First-principles data

formula	symmetry	case	theory	remark	result
amorphous oxide of Ga and Zn in the atomic ratio 5:1	-	Ga atom (neighbours O at 1.89, 1.93, 1.94, 1.99 and 2.06 Å; nearest metal Zn at 2.69 Å; 3.8 Å from the defect) at an O vacancy (charge +1; the missing O was bonded to 3 Ga; nearest metals Ga at 1.6 Å, Ga at 1.7 Å, Ga at 2.6 Å, Ga at 3.3 Å and Ga at 3.4 Å)	HSE06 on r²SCAN geometries	a learned potential made the glass; the structure isn't a minimum in HSE06; this form is never the stable one in HSE06	s-like net spin within the atom's PAW radius -0.001 electrons; np↑ − np↓ within the atomic PAW sphere -0.001 electrons; spin-up minus spin-down d occupation in the atom's PAW sphere 0.000 electrons
the gas-phase reaction BBr3(OH2) → BBr3 + H2O	-	-	ωB97M-V//PBE0-D3(BJ)	this method missed its lab check	reaction enthalpy for bond cleavage at 298 K 32.6 kJ mol⁻¹; reaction free energy at 298 K and 1 bar -7 kJ mol⁻¹; reaction free energy at 500 K and 1 bar -34 kJ mol⁻¹; reaction free energy at 700 K and 1 bar -61 kJ mol⁻¹
non-crystalline SiBCN with 8 atom % H (represented by Si28B24N54C8H10)	-	reaction Si-C + HF → Si-F + H-C of one molecule with one Si-C bond, one bond chosen as representative, 1.9 Å long, coordination 3 N + 1 C at the attacked Si and 2 B + 2 Si at the leaving C, angles to the bond at that C 99°, 107°, 119°	r²SCAN on r²SCAN+rVV10 geometries	the same calculation in r2SCAN+rVV10 missed its lab check on reaction energies; the glass is a bond-switching model; other bonds change too; this glass's gap and easiest reactions may be those of defects; the molecule splits at another bond first	ΔEr with respect to the isolated gas molecule and the empty glass host (exothermic if < 0) -0.03 eV
the gas-phase protolysis Rh(CH2CHCH2)(CO)2 + N2H4 → Rh(NH2NH)(CO)2 + CH3CHCH2	-	-	PW6B95-D3(BJ)//ωB97X-D3(BJ)	the same calculation in ωB97M-V missed its lab check on activation energies	ΔH‡(298 K) relative to separated reactants on the singlet surface 74.9 kJ mol⁻¹
amorphous SiO2 with 4.1 OH per nm²	-	etch step (*O)SiF3 + CF4(g) → *OCF3 + SiF4(g) (CF4 breaking the last Si-O back bond; once the site has reacted with 2 HF), at the Si that starts bonded to F at 1.56, F at 1.57, F at 1.57 and O at 1.60 Å, whose 1.60 Å bond breaks, 1.45 nm² cell	HSE06-D3(BJ)//r²SCAN+rVV10	not checked against measurements; one patch of a glass that a learned potential made; one site of one small amorphous model; the surface is metastable, as it has a lower form	binding energy of the reactant to the surface (negative if bound) -0.17 eV; ΔE (separated reactants → separated products) 0.19 eV; ΔE_rxn (separated reactants → separated products, best site found) 0.04 eV; reaction energy from separated reactants to adsorbed products -0.04 eV
gas-phase reaction PH2(NHtBu) → PH2 + NHtBu	-	-	ωB97M(2)//PBE0-D3(BJ)	not checked against measurements	reaction enthalpy for bond cleavage at 298 K 308.3 kJ mol⁻¹
In-Ga-Zn oxide (amorphous, 1:1:2 metal atomic ratio)	-	O atom (bonded to 2 In and 2 Zn; 3.26 Å from the defect) at interstitial H (charge -1; as H on metal; nearest metals Zn at 1.7 Å, In at 2.0 Å, Zn at 2.5 Å, Ga at 3.1 Å and Zn at 3.1 Å)	HSE06 on r²SCAN geometries	such values missed their lab check; a learned potential made the glass; usually not the lowest form at this charge	¹⁷O C_Q -4.15 MHz
reaction of Zr(OH)3-NHZr(OH)3 (a model cluster for the oxidized zirconium nitride surface) with H2O2 in water that breaks the Zr–N bond without O–O cleavage	-	1 M etchant, 3 more waters treated explicitly, bond from the metal to the incoming group forms first	ωB97M-V/C-PCM//B3LYP-D4	this method missed its lab check; the change with temperature is unreliable; the metal has fewer neighbors than in many solids, so may react far more easily than its film; the metal may hold too few waters; ωB97M-V's barriers on metals are below measured ones; forms with a further bridge, which can be much lower, were left out	base-10 logarithm of the per-bond Eyring rate in s⁻¹ at 80 °C and an etchant concentration of 1 mol L⁻¹ 1.9
clean Cu2O(111) surface	-	ordered monolayer of C6H6O (R-OH → RO* + H*, R = phenyl, H* on a surface anion)	BEEF-vdW on rev-vdW-DF2 geometries	this kind of calculation missed its lab check; a non-stoichiometric surface may be more stable; at one density or more, not every molecule is bonded to the surface; at one density or more, protons moved, so the layer isn't quite the equation's product; at one density or more, includes a rearrangement of the surface	most favorable packing density by energy per molecule (3.23 or 4.84) 3.23 molecules/nm²
HfI4 + SiH4 → Hf(SiH3)I3 + HI silylation transition state in the gas phase	-	reaction path with spin multiplicity 1	ωB97X-D3(BJ)	-	r_Hf–I (breaking bond) 3.02 Å; MBO(Hf–I) for the breaking bond 0.46; r_H–Si (breaking bond) 2.22 Å; MBO(H–Si) for the breaking bond 0.10; r(Hf–Si) for the bond being formed 2.74 Å; Mayer bond order of the developing hafnium–silicon bond 0.90
germanium	-	Ar_i migration, path: the lowest for long-range travel, charge 0	HSE06	-	activation energy for migration 1.33 eV
reaction Al(CH3)2(Cp)* → Al(CH3)2* + (Cp)* on Al/Ni-terminated NiAl(110)	-	-	rev-vdW-DF2	this method puts whole depositions too far uphill	reaction energy for separately adsorbed reactants and products -0.19 eV
isolated Cr⁰–Rb⁰ atom pair	-	most stable electronic state found, E = 0 for the dissociated atoms	scalar-relativistic LDA	not checked against measurements	energy relative to the separated atoms at R = 1.2 Å 50.36 eV; energy relative to the separated atoms at R = 1.3 Å 33.08 eV; energy relative to the separated atoms at R = 1.4 Å 21.82 eV; energy relative to the separated atoms at R = 1.5 Å 14.44 eV; energy relative to the separated atoms at R = 1.6 Å 9.639 eV; energy relative to the separated atoms at R = 1.8 Å 4.120 eV
interstitial H near SiO2 on Si-strained Si0.75Ge0.25(001)	-	5.4 Å into the amorphous SiO2 from interface 1, bonded to 1 O at charge +1, bonded to 1 Si at charge -1, Fermi level at the VBM of Si0.75Ge0.25, against H2 molecules	HISS	one site in one model; not checked against measurements	formation energy of the defect with charge q = +1 1.32 eV; formation energy of the defect with charge q = 0 2.28 eV
wurtzite AlN doped with 8.33% In on the cation sites, with the dopants aligned in continuous columns along the c axis	-	variable-cell relaxation to zero stress, Al44In4N48 supercell	LDA	the same calculation in r2SCAN+rVV10 missed its lab check	high-frequency dielectric constant perpendicular to the c axis 4.66; εzz^∞ (z ∥ c) 4.88
In-Ga-Zn oxide (amorphous, 4:2:3 metal atomic ratio)	-	H atom (neighbours In at 1.80 Å (which has 5 O), In at 2.25 Å (5 O); nearest O at 2.46 and 2.77 Å) at an O vacancy holding two H (charge +2; as one H on metal and a hydroxyl; the missing O was bonded to 3 In; nearest metals In at 2.1 Å, In at 2.5 Å, Zn at 2.8 Å, In at 2.9 Å and Zn at 3.4 Å)	LAK on r²SCAN geometries	such values missed their lab check, which had only other elements; a learned potential made the glass	²H C_Q 0.057 MHz; quadrupole asymmetry parameter η 0.12
amorphous oxide of In and Ga in the atomic ratio 3:1	-	O atom (bonded to 4 In; 3.02 Å from the defect) at an O vacancy (charge 0; the missing O was bonded to 3 In; nearest metals In at 1.7 Å, In at 2.0 Å, In at 2.1 Å, In at 3.7 Å and In at 3.7 Å)	r2SCAN	not checked against measurements; a learned potential made the glass; the structure isn't a minimum in HSE06; it may ionize in a larger cell; with the core hole its sign may differ	O 1s binding energy shift in the initial-state approximation, relative to the O mean in the pristine film 0.25 eV; initial-state O 1s core-level shift (CLS) from the same atom's binding energy in the pristine structure 0.13 eV
an extra Ga atom in amorphous Si3N4	-	mean over cells' lowest sites	r²SCAN+rVV10 on r²SCAN geometries	not checked against measurements; a learned potential made the glass; the guest binds to a flaw of the glass in some cells	(3+/+) thermodynamic transition level above the valence band edge 0.68 eV
V2B3	Cmcm	-	TASK	not checked against measurements	Fermi surface area (both spin channels included) 30.1 Å⁻²; average Fermi velocity 4.55 ×10⁵ m/s; density of states at the Fermi level 0.378 states/(eV atom)
SiC	F-43m	B on Si's site at the coherent twin boundary on (111), a rotation twin, charge -1	r2SCAN	not checked against measurements	dopant segregation energy at the site closest to the fault plane, taken from the side of the polar fault with the lower dopant energy, negative values meaning segregation is favored 0.022 eV; dopant segregation energy at the most favorable site near the fault, taken from the side of the polar fault with the lower dopant energy, negative values meaning segregation is favored 0.002 eV
free-standing (01-11) film of 6 cation layers cut from hexagonal (P-3m1) La2O3	-	2×1 slab with HCl adsorbed on both sides, 3 per 55 Å² on each, indexed to a 3.9 × 3.9 × 6.1 Å cell	r²SCAN+rVV10	not checked against measurements; sensitive to the arrangement of H; the k-mesh can miss a band edge	IP (surface with the higher vacuum level) 7.46 eV; ionisation energy I measured to the lower of the slab's two vacuum levels 7.42 eV; electron affinity Eea of the termination with the higher vacuum energy 3.27 eV; EA (lower-vacuum-level face) 3.23 eV; calculated band gap Eg (counting any surface states) 4.2 eV
am-InGaZnO4	-	Ga atom (bonded to 4 O; to 5 O without the defect; 2.39 Å from the defect) at an O vacancy (charge 0; the missing O was bonded to 2 In, 1 Ga and 1 Zn; nearest metals In at 2.1 Å, Zn at 2.2 Å, In at 2.3 Å, Ga at 2.4 Å and Zn at 3.3 Å)	LAK on r²SCAN geometries	such values missed their lab check; a learned potential made the glass	nuclear quadrupole coupling constant C_Q of ⁷¹Ga 38.0 MHz
Mo(PhEt)2 adsorbed on Mo(111)	-	PhEt: ethylbenzene	rev-vdW-DF2	this method missed its lab check on binding energies; some starts fell apart, so it may be short-lived	harmonic Gibbs free energy of adsorption at 10 Pa and 200 °C -0.86 eV; harmonic Gibbs free energy of adsorption at 10 Pa and 300 °C -0.58 eV; harmonic Gibbs free energy of adsorption at 10 Pa and 400 °C -0.30 eV
reactant complex of the gas-phase reaction HfCp2Cl2 + Si(OH)3(Si(OH)3) → Hf(Si(OH)3)Cp2Cl + SiCl(OH)3	-	singlet; second reactant: a molecular model of an oxygen vacancy, which is an Si-Si bond; surface modeled: silica	ωB97X-D3(BJ)	-	distance between the Si and Cl atoms that become bonded in the reaction 3.45 Å; Si-Cl MBO (bond formed on reaction) 0.03